Calculated properties

(101) surface of α-cristobalite SiO2 with 4.9 Q³ silanols per nm², reaction O-ZnCl* + H2O → O-Zn(OH)* + HCl (co-reactant's ligand exchange; following O-H* + ZnCl2 → O-ZnCl* + HCl; the grafted Zn is bonded to one O and one OH of the surface), cell area 1.63 nm² | transition-state theory on rev-vdW-DF2//r2SCAN+rVV10 (remark: r2SCAN+rVV10 missed its lab check on barriers; the products lie above the transition state) | log10 of the rate of crossing the barrier in s⁻¹ (from the gas at 1 Torr, per free site, 200 °C) -1.2 | log10 of the rate of crossing the barrier in s⁻¹ (from the gas at 1 Torr, per free site, 300 °C) -0.7 | log10 of the rate of crossing the barrier in s⁻¹ (from the gas at 1 Torr, per free site, 400 °C) -0.3 | log10 of the rate constant of crossing the barrier in s⁻¹ (from the adsorbed state, 100 °C) -2.9 | log10 of the rate constant of crossing the barrier in s⁻¹ (from the adsorbed state, 200 °C) 0.3 | log10 of the rate constant of crossing the barrier in s⁻¹ (from the adsorbed state, 300 °C) 2.3
amorphous Si2N2O with 1.7 NH2, 3.4 OH and 3.4 NH per nm², etch step (*O)2Si(OH)2 + H2O(g) → (*O)Si(OH)3 + *OH (H2O breaking the Si-O back bond, with a neighbouring group of the surface as the proton's relay; once the site has reacted with 1 H2O), at the Si that starts bonded to O at 1.60, O at 1.63, O at 1.63 and O at 1.63 Å, whose 1.63 Å bond breaks, 1.18 nm² cell | transition-state theory on r2SCAN+rVV10 (remark: this method missed its lab check on barriers; its edge-sharing tetrahedra may be unusually reactive; one patch of a glass that a learned potential made; one site of one small amorphous model; the surface is metastable, as it has a lower form) | log10 of the rate of crossing the barrier in s⁻¹ (from the gas at 1 Torr, per free site, 250 °C) -1.4 | log10 of the rate of crossing the barrier in s⁻¹ (from the gas at 1 Torr, per free site, 600 °C) 0.0 | log10 of the rate constant of crossing the barrier in s⁻¹ (from the adsorbed state, 25 °C) -5.0 | log10 of the rate constant of crossing the barrier in s⁻¹ (from the adsorbed state, 250 °C) 2.7 | log10 of the rate constant of crossing the barrier in s⁻¹ (from the adsorbed state, 600 °C) 6.8
Si(100) 2×1 with both atoms of every dimer bearing one I, etch step (*Si)2(*SiI)SiI + Br(g) → (*Si)2SiIBr + *SiI• (Br• breaking the Si-Si dimer bond), 1.18 nm² supercell | transition-state theory on r2SCAN+rVV10 (remark: this method missed its lab check on barriers; includes the strain of a crowded layer; semilocal DFT tends to lower or remove radicals' barriers; without the halogen atom's spin-orbit coupling) | log10 of the rate of crossing the barrier in s⁻¹ (from the gas at 1 Torr, per free site, 250 °C) 0.1 | log10 of the rate of crossing the barrier in s⁻¹ (from the gas at 1 Torr, per free site, 600 °C) 1.5
bare monoclinic WO3(001), etch step Br2(g) → Br (on 1 O) + Br (on 1 W) (Br2 breaking its Br-Br bond), 1.08 nm² cell | transition-state theory on RPBE//r2SCAN+rVV10 (remark: not checked against measurements) | log10 of the rate of crossing the barrier in s⁻¹ (from the gas at 1 Torr, per free site, 25 °C) -36.2 | log10 of the rate of crossing the barrier in s⁻¹ (from the gas at 1 Torr, per free site, 250 °C) -20.1 | log10 of the rate of crossing the barrier in s⁻¹ (from the gas at 1 Torr, per free site, 600 °C) -11.3
H-covered Ge(100)-(2×1) at 1 ML (one H per dimer atom), reaction Ge-H* + SiH2Cl2 → Ge-Cl* + SiH3Cl (ligand's swap with surface hydrogen), 1.28 nm² supercell | transition-state theory on ωB97M-V//r2SCAN+rVV10 with a CCSD(T) cluster correction (remark: not checked against measurements) | log10 of the rate of crossing the barrier in s⁻¹ (from the gas at 1 Torr, per free site, 100 °C) -16.6 | log10 of the rate of crossing the barrier in s⁻¹ (from the gas at 1 Torr, per free site, 200 °C) -12.7 | log10 of the rate of crossing the barrier in s⁻¹ (from the gas at 1 Torr, per free site, 300 °C) -10.1 | log10 of the rate of crossing the barrier in s⁻¹ (from the gas at 1 Torr, per free site, 400 °C) -8.3 | log10 of the rate constant of crossing the barrier in s⁻¹ (from the adsorbed state, 100 °C) -9.6 | log10 of the rate constant of crossing the barrier in s⁻¹ (from the adsorbed state, 200 °C) -5.0
F-covered Si0.5Ge0.5(100) surface (2×1, 1 F on each dimer atom), etch step F2(g) → F (on a further Ge and a further Ge) + F (on the site's neighbour Ge), with the surface's Ge-Ge parted (the first reaction of F2 near the Si-Ge back bond of (*Ge)(*GeF)(*Si)SiF), near the site: one Ge that starts bonded to Si at 2.39, Ge at 2.44, Ge at 2.44 and Ge at 2.45 Å, 1.22 nm² cell | transition-state theory on RPBE//r2SCAN+rVV10 (remark: r2SCAN+rVV10 missed its lab check on barriers; another bond may react more easily; one random arrangement of the alloy) | log10 of the rate of crossing the barrier in s⁻¹ (from the gas at 1 Torr, per free site, 25 °C) -1.1 | log10 of the rate of crossing the barrier in s⁻¹ (from the gas at 1 Torr, per free site, 250 °C) 0.7 | log10 of the rate of crossing the barrier in s⁻¹ (from the gas at 1 Torr, per free site, 600 °C) 1.9
clean InAs (110), reaction H2O(g) → OH* + H* (dissociative adsorption; OH goes to the In atom and H to the As atom) at two bonded surface atoms (bare In and bare As), 1.57 nm² supercell | transition-state theory on rev-vdW-DF2//r2SCAN+rVV10 (remark: r2SCAN+rVV10 missed its lab check on barriers) | log10 of the rate of crossing the barrier in s⁻¹ (from the gas at 1 Torr, per free site, 400 °C) -2.3 | log10 of the rate of crossing the barrier in s⁻¹ (from the gas at 1 Torr, per free site, 550 °C) -1.3 | log10 of the rate of crossing the barrier in s⁻¹ (from the gas at 1 Torr, per free site, 700 °C) -0.6 | log10 of the rate constant of crossing the barrier in s⁻¹ (from the adsorbed state, 400 °C) 3.0 | log10 of the rate constant of crossing the barrier in s⁻¹ (from the adsorbed state, 550 °C) 4.8 | log10 of the rate constant of crossing the barrier in s⁻¹ (from the adsorbed state, 700 °C) 6.1
SnF4(001), ligand transfer F* + AlCl(CH3)2 → CH3* + AlFCl(CH3), which hands CH3 to a top Sn atom (originally bonded to 6 F), 1.65 nm² cell | transition-state theory on HSE06-D3(BJ)//r2SCAN+rVV10 (remark: r2SCAN+rVV10 missed its lab check on barriers; a higher saddle may lie on the way; the barrier may be largely the molecule's release from another site) | log10 of the rate of crossing the barrier in s⁻¹ (from the gas at 1 Torr, per free site, 150 °C) -0.6 | log10 of the rate of crossing the barrier in s⁻¹ (from the gas at 1 Torr, per free site, 250 °C) -0.7 | log10 of the rate of crossing the barrier in s⁻¹ (from the gas at 1 Torr, per free site, 350 °C) -0.8 | log10 of the rate constant of crossing the barrier in s⁻¹ (from the adsorbed state, 150 °C) 4.3 | log10 of the rate constant of crossing the barrier in s⁻¹ (from the adsorbed state, 250 °C) 5.7 | log10 of the rate constant of crossing the barrier in s⁻¹ (from the adsorbed state, 350 °C) 6.6
hydroxylated bixbyite Y2O3(111) (3.1 bridging OH nm⁻²), reaction O-Y(MeCp)2* + H2O → O-Y(MeCp)(OH)* + MeCpH (co-reactant's ligand exchange; following O-H* + Y(MeCp)3 → O-Y(MeCp)2* + MeCpH; the grafted Y is bonded to one O and one OH of the surface), 1.94 nm² supercell | transition-state theory on r2SCAN+rVV10 (remark: this method missed its lab check on barriers; the barrier may be largely the molecule's release from another site; the products lie above the transition state) | log10 of the rate of crossing the barrier in s⁻¹ (from the gas at 1 Torr, per free site, 200 °C) 3.3 | log10 of the rate of crossing the barrier in s⁻¹ (from the gas at 1 Torr, per free site, 300 °C) 3.1 | log10 of the rate of crossing the barrier in s⁻¹ (from the gas at 1 Torr, per free site, 400 °C) 3.0 | log10 of the rate constant of crossing the barrier in s⁻¹ (from the adsorbed state, 100 °C) 0.8 | log10 of the rate constant of crossing the barrier in s⁻¹ (from the adsorbed state, 200 °C) 3.4 | log10 of the rate constant of crossing the barrier in s⁻¹ (from the adsorbed state, 300 °C) 5.1
H-covered 3C-SiC(001)(2×1), reaction CH4(g) + H* → CH3* + H2(g) (exchange with a surface group; the two bonds swap partners) at a surface Si atom, 1.52 nm² supercell | transition-state theory on HSE06-D3(BJ)//r2SCAN+rVV10 (remark: not checked against measurements) | log10 of the rate of crossing the barrier in s⁻¹ (from the gas at 1 Torr, per free site, 1100 °C) -7.9 | log10 of the rate of crossing the barrier in s⁻¹ (from the gas at 1 Torr, per free site, 1350 °C) -6.0 | log10 of the rate of crossing the barrier in s⁻¹ (from the gas at 1 Torr, per free site, 1600 °C) -4.7
pristine GaP(110) surface, etch step *PH + HCl(g) → Cl (on 1 Ga) + *PH-H (HCl splitting its H-Cl bond; once the site has reacted with 1 HCl), 1.25 nm² supercell | transition-state theory on HSE06-D3(BJ)//r2SCAN+rVV10 (remark: not checked against measurements) | log10 of the rate of crossing the barrier in s⁻¹ (from the gas at 1 Torr, per free site, 250 °C) 1.7 | log10 of the rate of crossing the barrier in s⁻¹ (from the gas at 1 Torr, per free site, 600 °C) 2.3 | log10 of the rate constant of crossing the barrier in s⁻¹ (from the adsorbed state, 25 °C) -3.1 | log10 of the rate constant of crossing the barrier in s⁻¹ (from the adsorbed state, 250 °C) 3.9 | log10 of the rate constant of crossing the barrier in s⁻¹ (from the adsorbed state, 600 °C) 7.7
a-HfF4, ligand transfer F* + SiBr4 → Br* + SiFBr3, which hands Br to a top Hf atom (originally bonded to 6 F), 1.39 nm² supercell | transition-state theory on RPBE//r2SCAN+rVV10 (remark: r2SCAN+rVV10 missed its lab check on barriers; one site of one small amorphous model) | log10 of the rate of crossing the barrier in s⁻¹ (from the gas at 1 Torr, per free site, 150 °C) -16.0 | log10 of the rate of crossing the barrier in s⁻¹ (from the gas at 1 Torr, per free site, 250 °C) -13.1 | log10 of the rate of crossing the barrier in s⁻¹ (from the gas at 1 Torr, per free site, 350 °C) -11.0
surface-fluorinated rutile TiO2(110) with F coverages of 5.2 nm⁻² (terminal) and 5.2 nm⁻² (bridging), etch step *TiF + HF(g) → *TiF-F + H (on 1 O) (HF splitting its H-F bond), 1.15 nm² supercell | transition-state theory on RPBE//r2SCAN+rVV10 (remark: not checked against measurements; sensitive to the slab's thickness; the surface is metastable, as it has a lower form) | log10 of the rate of crossing the barrier in s⁻¹ (from the gas at 1 Torr, per free site, 25 °C) -18.3 | log10 of the rate of crossing the barrier in s⁻¹ (from the gas at 1 Torr, per free site, 250 °C) -9.5 | log10 of the rate of crossing the barrier in s⁻¹ (from the gas at 1 Torr, per free site, 600 °C) -4.8
otherwise hydrogen-covered germanium (001)-(2×1) surface, reaction SiH2Cl2(g) → SiH2Cl* + Cl* (dissociative adsorption; SiH2Cl goes to the P atom and Cl to the Ge atom) at the two atoms of one dimer (bare Ge and bare P), 2.56 nm² supercell | transition-state theory on r2SCAN+rVV10 (remark: this method missed its lab check on barriers) | log10 of the rate of crossing the barrier in s⁻¹ (from the gas at 1 Torr, per free site, 300 °C) 0.2 | log10 of the rate of crossing the barrier in s⁻¹ (from the gas at 1 Torr, per free site, 400 °C) 0.4 | log10 of the rate of crossing the barrier in s⁻¹ (from the gas at 1 Torr, per free site, 500 °C) 0.5 | log10 of the rate constant of crossing the barrier in s⁻¹ (from the adsorbed state, 300 °C) 8.2 | log10 of the rate constant of crossing the barrier in s⁻¹ (from the adsorbed state, 400 °C) 8.8 | log10 of the rate constant of crossing the barrier in s⁻¹ (from the adsorbed state, 500 °C) 9.2
tetragonal SrTiO3(001) (clean, SrO-terminated), etch step CH3F(g) → CH3 (on 1 O) + F (on 2 Sr), with the surface's Ti-O parted (CH3F breaking its C-F bond), 1.21 nm² supercell | transition-state theory on rev-vdW-DF2//r2SCAN+rVV10 (remark: not checked against measurements) | log10 of the rate of crossing the barrier in s⁻¹ (from the gas at 1 Torr, per free site, 25 °C) -20.5 | log10 of the rate of crossing the barrier in s⁻¹ (from the gas at 1 Torr, per free site, 250 °C) -10.7 | log10 of the rate of crossing the barrier in s⁻¹ (from the gas at 1 Torr, per free site, 600 °C) -5.3 | log10 of the rate constant of crossing the barrier in s⁻¹ (from the adsorbed state, 25 °C) -15.9 | log10 of the rate constant of crossing the barrier in s⁻¹ (from the adsorbed state, 250 °C) -3.9 | log10 of the rate constant of crossing the barrier in s⁻¹ (from the adsorbed state, 600 °C) 2.6
β-Si3N4(0001) surface terminated with 6.0 F and 6.0 NH per nm², ligand transfer F* + AlCl(CH3)2 → Cl* + AlF(CH3)2, which hands Cl to a top Si atom (originally bonded to 3 N and 1 F), 1.50 nm² supercell | transition-state theory on ωB97M-V//r2SCAN+rVV10 (remark: r2SCAN+rVV10 missed its lab check on barriers; a higher saddle may lie on the way) | log10 of the rate of crossing the barrier in s⁻¹ (from the gas at 1 Torr, per free site, 150 °C) -9.0 | log10 of the rate of crossing the barrier in s⁻¹ (from the gas at 1 Torr, per free site, 250 °C) -7.4 | log10 of the rate of crossing the barrier in s⁻¹ (from the gas at 1 Torr, per free site, 350 °C) -6.2 | log10 of the rate constant of crossing the barrier in s⁻¹ (from the adsorbed state, 150 °C) -6.7 | log10 of the rate constant of crossing the barrier in s⁻¹ (from the adsorbed state, 250 °C) -3.1 | log10 of the rate constant of crossing the barrier in s⁻¹ (from the adsorbed state, 350 °C) -0.7
otherwise hydrogen-covered germanium (001)-(2×1) surface, reaction NH3(g) → NH2* + H* (dissociative adsorption; NH2 goes to the Ge atom and H to the Sn atom) at the two atoms of one dimer (bare Ge and bare Sn), 2.56 nm² supercell | transition-state theory on rev-vdW-DF2//r2SCAN+rVV10 (remark: r2SCAN+rVV10 missed its lab check on barriers) | log10 of the rate of crossing the barrier in s⁻¹ (from the gas at 1 Torr, per free site, 300 °C) -2.7 | log10 of the rate of crossing the barrier in s⁻¹ (from the gas at 1 Torr, per free site, 400 °C) -1.9 | log10 of the rate of crossing the barrier in s⁻¹ (from the gas at 1 Torr, per free site, 500 °C) -1.3 | log10 of the rate constant of crossing the barrier in s⁻¹ (from the adsorbed state, 300 °C) -0.4 | log10 of the rate constant of crossing the barrier in s⁻¹ (from the adsorbed state, 400 °C) 1.4 | log10 of the rate constant of crossing the barrier in s⁻¹ (from the adsorbed state, 500 °C) 2.8
β-ZrF4(100) with one ZrF4 adunit, ligand transfer F* + SiCl3(CH3) → Cl* + SiFCl2(CH3), which hands Cl to the added Zr atom (originally bonded to 6 F), 1.54 nm² supercell | transition-state theory on ωB97M-V//r2SCAN+rVV10 (remark: r2SCAN+rVV10 missed its lab check on barriers) | log10 of the rate of crossing the barrier in s⁻¹ (from the gas at 1 Torr, per free site, 150 °C) -2.2 | log10 of the rate of crossing the barrier in s⁻¹ (from the gas at 1 Torr, per free site, 250 °C) -1.9 | log10 of the rate of crossing the barrier in s⁻¹ (from the gas at 1 Torr, per free site, 350 °C) -1.6 | log10 of the rate constant of crossing the barrier in s⁻¹ (from the adsorbed state, 150 °C) 4.4 | log10 of the rate constant of crossing the barrier in s⁻¹ (from the adsorbed state, 250 °C) 5.8 | log10 of the rate constant of crossing the barrier in s⁻¹ (from the adsorbed state, 350 °C) 6.8
WC(0001) with W termination, clean, etch step CHF3(g) → CHF2 (on 3 W) + F (on 3 W) (CHF3 breaking its C-F bond), 0.88 nm² supercell | transition-state theory on r2SCAN+rVV10 (remark: not checked against measurements) | log10 of the rate of crossing the barrier in s⁻¹ (from the gas at 1 Torr, per free site, 25 °C) -14.1 | log10 of the rate of crossing the barrier in s⁻¹ (from the gas at 1 Torr, per free site, 250 °C) -6.7 | log10 of the rate of crossing the barrier in s⁻¹ (from the gas at 1 Torr, per free site, 600 °C) -2.5 | log10 of the rate constant of crossing the barrier in s⁻¹ (from the adsorbed state, 25 °C) -7.7 | log10 of the rate constant of crossing the barrier in s⁻¹ (from the adsorbed state, 250 °C) 1.3 | log10 of the rate constant of crossing the barrier in s⁻¹ (from the adsorbed state, 600 °C) 6.1
clean Ge(001)-(2×1), reaction Si2H6(g) → Si2H5* + H* (dissociative adsorption; Si2H5 goes to the Ge atom and H to the B atom) at the two atoms of one dimer (bare Ge and bare B), 2.56 nm² supercell | transition-state theory on rev-vdW-DF2//r2SCAN+rVV10 (remark: r2SCAN+rVV10 missed its lab check on barriers; a barrierless path may exist; one fragment hasn't reached its own site) | log10 of the rate of crossing the barrier in s⁻¹ (from the gas at 1 Torr, per free site, 300 °C) 3.7 | log10 of the rate of crossing the barrier in s⁻¹ (from the gas at 1 Torr, per free site, 400 °C) 3.5 | log10 of the rate of crossing the barrier in s⁻¹ (from the gas at 1 Torr, per free site, 500 °C) 3.3 | log10 of the rate constant of crossing the barrier in s⁻¹ (from the adsorbed state, 300 °C) 11.3 | log10 of the rate constant of crossing the barrier in s⁻¹ (from the adsorbed state, 400 °C) 11.5 | log10 of the rate constant of crossing the barrier in s⁻¹ (from the adsorbed state, 500 °C) 11.7
5-fold site on the GaF3(01-12) surface, ligand transfer F* + SOCl2 → Cl* + SOFCl, which hands Cl to a top Ga atom (originally bonded to 5 F), 2.01 nm² supercell | transition-state theory on rev-vdW-DF2//r2SCAN+rVV10 (remark: r2SCAN+rVV10 missed its lab check on barriers; the barrier may be largely the molecule's release from another site; the products lie above the transition state) | log10 of the rate of crossing the barrier in s⁻¹ (from the gas at 1 Torr, per free site, 150 °C) 2.6 | log10 of the rate of crossing the barrier in s⁻¹ (from the gas at 1 Torr, per free site, 250 °C) 2.1 | log10 of the rate of crossing the barrier in s⁻¹ (from the gas at 1 Torr, per free site, 350 °C) 1.8 | log10 of the rate constant of crossing the barrier in s⁻¹ (from the adsorbed state, 150 °C) 3.0 | log10 of the rate constant of crossing the barrier in s⁻¹ (from the adsorbed state, 250 °C) 4.8 | log10 of the rate constant of crossing the barrier in s⁻¹ (from the adsorbed state, 350 °C) 6.0
α-AlF3(11-20), ligand transfer F* + SiCl4 → Cl* + SiFCl3, which hands Cl to a top Al atom (originally bonded to 5 F), 1.39 nm² supercell | transition-state theory on r2SCAN+rVV10 (remark: this method missed its lab check on barriers; the products lie above the transition state) | log10 of the rate of crossing the barrier in s⁻¹ (from the gas at 1 Torr, per free site, 250 °C) 3.8 | log10 of the rate of crossing the barrier in s⁻¹ (from the gas at 1 Torr, per free site, 350 °C) 3.2 | log10 of the rate constant of crossing the barrier in s⁻¹ (from the adsorbed state, 150 °C) 8.3 | log10 of the rate constant of crossing the barrier in s⁻¹ (from the adsorbed state, 250 °C) 9.0 | log10 of the rate constant of crossing the barrier in s⁻¹ (from the adsorbed state, 350 °C) 9.4
fluorinated α-Al2O3(0001), with 10.2 F per nm², ligand transfer F* + B(CH3)3 → CH3* + BF(CH3)2, which hands CH3 to a top Al atom (originally bonded to 2 O and 2 F), 1.37 nm² cell | transition-state theory on ωB97M-V//r2SCAN+rVV10 (remark: r2SCAN+rVV10 missed its lab check on barriers; the products lie above the transition state; the starting site has a lower form) | log10 of the rate of crossing the barrier in s⁻¹ (from the gas at 1 Torr, per free site, 150 °C) -0.7 | log10 of the rate of crossing the barrier in s⁻¹ (from the gas at 1 Torr, per free site, 250 °C) -0.5 | log10 of the rate of crossing the barrier in s⁻¹ (from the gas at 1 Torr, per free site, 350 °C) -0.4 | log10 of the rate constant of crossing the barrier in s⁻¹ (from the adsorbed state, 150 °C) 7.1 | log10 of the rate constant of crossing the barrier in s⁻¹ (from the adsorbed state, 250 °C) 8.0 | log10 of the rate constant of crossing the barrier in s⁻¹ (from the adsorbed state, 350 °C) 8.6
otherwise clean GaN(10-10), reaction NH3(g) + CH3* → NH2* + CH4(g) (exchange with a surface group; the molecule's H atom bonds to the surface group's C atom, and the rest of the molecule stays on the surface) at a surface B atom next to N, a neighbouring N bears H, 1.32 nm² cell | transition-state theory on r2SCAN+rVV10 (remark: not checked against measurements) | log10 of the rate of crossing the barrier in s⁻¹ (from the gas at 1 Torr, per free site, 700 °C) 1.4 | log10 of the rate of crossing the barrier in s⁻¹ (from the gas at 1 Torr, per free site, 900 °C) 1.7 | log10 of the rate of crossing the barrier in s⁻¹ (from the gas at 1 Torr, per free site, 1100 °C) 1.9 | log10 of the rate constant of crossing the barrier in s⁻¹ (from the adsorbed state, 700 °C) 4.4 | log10 of the rate constant of crossing the barrier in s⁻¹ (from the adsorbed state, 900 °C) 6.0 | log10 of the rate constant of crossing the barrier in s⁻¹ (from the adsorbed state, 1100 °C) 7.1